Within DFT (r2SCAN), orthorhombic Rh3 Sn1 Sr3 (space group Cmcm) is found to have a heat of formation of -0.5 eV per atom.
Within DFT (r2SCAN), cubic Ga1 La3 (space group Pm$\bar{3}$m) is found to have a heat of formation of -0.3 eV per atom.
Within r²SCAN+U, tetragonal Ba1 Fe2 O6 Sr1 (space group P4/mmm) is found to have a heat of formation of -2.2 eV per atom.
trigonal Br6 K1 Na1 Np1 (space group P$\bar{3}$1c) was studied in r²SCAN+rVV10, where its heat of formation equals -1.8 eV per atom.
Within r²SCAN+rVV10, orthorhombic Au1 Ca2 Te1 (space group Cmcm) is found to have a heat of formation of -1.3 eV per atom.
Within DFT (r2SCAN), hexagonal Al3 Cr1 Ge2 Hf3 (space group P$\bar{6}$2m) is found to have a heat of formation of -0.4 eV per atom.
Within DFT (r2SCAN), VMnSi4 (space group C2/m) is found to have a heat of formation of -0.3 eV per atom.
trigonal Mn1 S8 Ti4 (space group P$\bar{3}$m1) was studied in r²SCAN+rVV10, where its heat of formation equals -1.5 eV per atom.
monoclinic Cl4 Hg1 Pb2 (space group C2/m) was studied in r²SCAN+rVV10, where its heat of formation equals -1.1 eV per atom.
Within DFT (r2SCAN), orthorhombic Fe6 Ge6 Mg1 (space group Immm) is found to have a heat of formation of -0.1 eV per atom.
Pb2GeCl6 (space group P21/c) was studied in r²SCAN+rVV10, where its heat of formation equals -1.3 eV per atom.
orthorhombic Ge3 La2 Pd3 (space group Pmmn) was studied in DFT (r2SCAN), where its heat of formation equals -0.9 eV per atom.
monoclinic Ba1 Cu3 Ge2 (space group C2/m) was studied in DFT (r2SCAN), where its heat of formation equals -0.3 eV per atom.
Within DFT (r2SCAN), hexagonal Fe1 Ge1 Ni1 (space group P6$_{3}$/mmc) is found to have a heat of formation of -0.1 eV per atom.
trigonal K3 Nb2 O8 Sm1 (space group P$\bar{3}$m1) was studied in DFT (r2SCAN), where its heat of formation equals -2.8 eV per atom.
monoclinic Au4 Cu5 Zn2 (space group P2/m) was studied in DFT (r2SCAN), where its heat of formation equals 0.0 eV per atom.